formula & symmetry & case & functional & result \\
\hline
monoclinic AgAu$_{2}$Cu$_{2}$ & C2/c & (001) plane strained biaxially by -0.75% & r2SCAN & D(E) averaged from about 0.2 eV below to about 0.2 eV above E$_{F}$ 0.253 states/eV per atom; strain-induced change in total energy 1.004 meV per atom; average in-plane normal stress (+ tensile, − compressive) -1.555 GPa \\
NbCu2 & P6/mmm & at 12 GPa & WC & D(E) averaged from about 0.2 eV below to about 0.2 eV above E$_{F}$ 0.302 states/eV per atom; average Fermi velocity 5.377 10⁵ m/s \\
tetragonal AgScY$_{2}$ & P4mm & - & HSE06 & D(E) averaged from about 0.2 eV below to about 0.2 eV above E$_{F}$ 1.083 states/eV per atom; average Fermi velocity 2.779 10⁵ m/s \\
orthorhombic Pd$_{3}$La$_{2}$ & Immm & - & HISS & D(E) averaged from about 0.2 eV below to about 0.2 eV above E$_{F}$ 0.546 states/eV per atom \\
orthorhombic GaAu$_{3}$Sr$_{2}$ & Pmm2 & - & r2SCAN & D(E) averaged from about 0.2 eV below to about 0.2 eV above E$_{F}$ 0.514 states/eV per atom; isotropic shear modulus μ (Hill approximation) 19.15 GPa; Young's modulus E in the Hill approximation 51.57 GPa; Poisson's ratio (Voigt–Reuss–Hill average) 0.346; polycrystalline longitudinal sound velocity 2.990 km s⁻¹; polycrystalline shear wave velocity 1.449 km s⁻¹ \\
SrCuZn & P4/nmm & - & LDA & D(E) averaged from about 0.2 eV below to about 0.2 eV above E$_{F}$ 0.572 states/eV per atom \\
orthorhombic InLuOS & Cmme & - & r2SCAN & D(E) averaged from about 0.2 eV below to about 0.2 eV above E$_{F}$ 0.233 states/eV per atom \\
rhombohedral SnInZn$_{3}$Se$_{2}$ & R$\bar{3}$m & in the Ni$_{3}$InSnSe$_{2}$ lattice & PBEsol & D(E) averaged from about 0.2 eV below to about 0.2 eV above E$_{F}$ 0.175 states/eV per atom \\
tetragonal Hf$_{2}$SrKO$_{6}$ & P4/mmm & in the KSrNb$_{2}$O$_{6}$ lattice & OFR2 & D(E) averaged from about 0.2 eV below to about 0.2 eV above E$_{F}$ 0.555 states/eV per atom \\
tetragonal AuTa & P4/nmm & +2.4% [100] uniaxial strain & MN12-L & D(E) averaged from about 0.2 eV below to about 0.2 eV above E$_{F}$ 0.710 states/eV per atom; average Fermi velocity 5.474 10⁵ m/s \\
orthorhombic Bi$_{4}$YLa$_{3}$ & Cmmm & +4.5% shear deformation between [100] and [001] & PBEsol & D(E) averaged from about 0.2 eV below to about 0.2 eV above E$_{F}$ 0.151 states/eV per atom; strain-induced change in total energy 13.08 meV per atom; shear stress 2.745 GPa \\
tetragonal SnRuCa & P4/nmm & - & HSE06 & D(E) averaged from about 0.2 eV below to about 0.2 eV above E$_{F}$ 0.216 states/eV per atom; isotropic shear modulus μ (Hill approximation) 35.86 GPa; Young's modulus E in the Hill approximation 89.95 GPa; C11 150.7 GPa; C12 39.43 GPa; C13 27.08 GPa \\